Simulation summary

When a free-standing 0.77 nm thick (100) film of Ir [Fm-3m] (4 atomic layers, with 6.7 Cl atoms/nm² adsorbed in an ordered layer on the top face) is calculated with RPBE on rescaled r²SCAN geometries (remark: this method missed its lab check on elements' work functions), the (Φ_top + Φ_bottom)/2 is 5.32 eV.